- amorphous In-Ga-Zn oxide (In:Ga:Zn = 3:2:1), O atom (bonded to 2 In and 2 Zn; 3.75 Å from the defect) at interstitial H (charge -1; as H on metal; nearest metals Ga at 1.6 Å, Zn at 1.8 Å, Ga at 2.9 Å, Ga at 3.2 Å and In at 3.4 Å): LAK on r²SCAN geometries (remark: such values missed their lab check; a learned potential made the glass; usually not the lowest form at this charge) quadrupole coupling C_Q of ¹⁷O -2.17 MHz
- amorphous In-Ga-O with In:Ga = 1:2, O atom (bonded to 1 In and 2 Ga at 1.90 to 2.10 Å), pristine structure from quench run 4: LAK on r²SCAN geometries (remark: such values missed their lab check; a learned potential made the glass) quadrupole coupling C_Q of ¹⁷O 5.05 MHz
- a-InGaZnO (In:Ga:Zn = 1:1:4), O atom (bonded to 1 Ga and 2 Zn at 1.81 to 1.95 Å), pristine structure from quench run 5: LAK on r²SCAN geometries (remark: such values missed their lab check; a learned potential made the glass) quadrupole coupling C_Q of ¹⁷O -4.15 MHz
- amorphous In-Ga-O with In:Ga = 1:5, O atom (bonded to 3 Ga; 3.32 Å from the defect) at interstitial H (charge +1; as a hydroxyl; nearest metals Ga at 2.4 Å, Ga at 2.5 Å, Ga at 2.6 Å, In at 2.8 Å and Ga at 2.8 Å): LAK on r²SCAN geometries (remark: such values missed their lab check; a learned potential made the glass) quadrupole coupling C_Q of ¹⁷O 5.33 MHz
- amorphous In-Ga-Zn oxide (In:Ga:Zn = 5:1:6), O atom (bonded to 2 In and 1 Ga; 1.80 Å from the defect) at interstitial H (charge +1; as a hydroxyl; nearest metals Ga at 2.4 Å, In at 2.6 Å, Zn at 2.9 Å, In at 3.1 Å and In at 3.2 Å): HSE06 on r²SCAN geometries (remark: such values missed their lab check; a learned potential made the glass) quadrupole coupling C_Q of ¹⁷O 4.25 MHz
- amorphous In-Zn-O with In:Zn = 1:5, O atom (bonded to 3 In; 3.70 Å from the defect) at two interstitial H from a split H2 (charge 0; as one H on metal and a hydroxyl; the metals nearest to either H are Zn at 1.6 Å, Zn at 2.4 Å, Zn at 2.5 Å, In at 2.6 Å and In at 2.7 Å): LAK on r²SCAN geometries (remark: such values missed their lab check; a learned potential made the glass; includes a lasting rearrangement of the glass) quadrupole coupling C_Q of ¹⁷O 3.31 MHz
- amorphous Ga-Zn-O with Ga:Zn = 1:5, O atom (bonded to 1 Ga and 2 Zn at 1.81 to 2.00 Å), pristine structure from quench run 5: r²SCAN with semicore states (remark: such values missed their lab check; a learned potential made the glass; the sign means little, as η is near 1) quadrupole coupling C_Q of ¹⁷O -3.89 MHz
- amorphous Ga-Zn oxide (Ga:Zn = 5:1), O atom (bonded to 3 Ga; 3.46 Å from the defect) at an O vacancy (charge 0; the missing O was bonded to 3 Ga; nearest metals Ga at 1.6 Å, Ga at 1.7 Å, Ga at 2.1 Å, Zn at 2.8 Å and Ga at 3.0 Å): LAK on r²SCAN geometries (remark: such values missed their lab check; a learned potential made the glass) quadrupole coupling C_Q of ¹⁷O 4.03 MHz
- amorphous In-Ga-Zn oxide (In:Ga:Zn = 1:4:1), O atom (bonded to 3 Ga; 3.52 Å from the defect) at an O vacancy holding one H (charge -1; as H on metal; the missing O was bonded to 2 Ga and 1 Zn; nearest metals Ga at 1.3 Å, Ga at 1.7 Å, Zn at 2.1 Å, Ga at 3.0 Å and Ga at 3.5 Å): r²SCAN (remark: such values missed their lab check; a learned potential made the glass; metals trap two of the electrons, and in HSE06 such forms are almost never as stable as charge +1) quadrupole coupling C_Q of ¹⁷O 6.20 MHz, field-gradient asymmetry η 0.34
- a-InGaZnO (In:Ga:Zn = 2:1:3), O atom (bonded to 1 In, 1 Ga and 2 Zn at 1.88 to 2.31 Å), pristine structure from quench run 4: LAK on r²SCAN geometries (remark: such values missed their lab check; a learned potential made the glass) quadrupole coupling C_Q of ¹⁷O 1.65 MHz
- a-InGaZnO (In:Ga:Zn = 10:1:1), O atom (bonded to 3 In and 1 Ga at 1.94 to 2.29 Å), pristine structure from quench run 5: r²SCAN with semicore states (remark: such values missed their lab check; a learned potential made the glass) quadrupole coupling C_Q of ¹⁷O 4.89 MHz
- amorphous In-Zn oxide (In:Zn = 1:2), O atom (bonded to 1 In and 3 Zn; 2.78 Å from the defect) at an O vacancy holding two H (charge 0; as two H on metals; the missing O was bonded to 2 In and 2 Zn; nearest metals Zn at 1.9 Å, In at 2.4 Å, Zn at 2.6 Å, In at 2.8 Å and Zn at 3.0 Å): HSE06 on r²SCAN geometries (remark: such values missed their lab check; a learned potential made the glass) quadrupole coupling C_Q of ¹⁷O 1.51 MHz